First-principles data

B on Si's site next to N on O's site in HfSiO4 in I41/amd (charge -1, spin 1/2, about Cs symmetry, nucleus: Hf with 7 O at 2.11 to 2.36 Å and 1 N at 2.24 Å, 2.24 Å from the atom with the most spin) was studied in PBEsol on HSE06 geometries (remark: the isotropic part lacks core polarization), where its ¹⁷⁷Hf isotropic hyperfine parameter a_iso equals -18.7 MHz and its ¹⁷⁷Hf anisotropic hyperfine parameter b (A∥ = a + 2b) equals -0.47 MHz.
The recoil ejection of AlCl from the surface of chlorinated α-Al2O3(0001), with 5.1 terminal Cl and 5.1 bridging OH per nm² (kick along the outward normal to the group fragment of 1 Al and 1 Cl as a whole, which has 3 Al-O bonds to the surface and whose Al lies 2.09 Å below the highest atom, 1.37 nm² cell at 0 K) was studied in RPBE on r2SCAN geometries (remark: not checked against measurements), where its frozen-atom removal energy (to take neutral fragment of 1 Al and 1 Cl far away with every atom frozen) equals 9.44 eV.